Simulation summary

formula; symmetry; system; theory; γ_surf [J/m^2]
Ta2Si; Fddd; (101) surface; r²SCAN; 2.66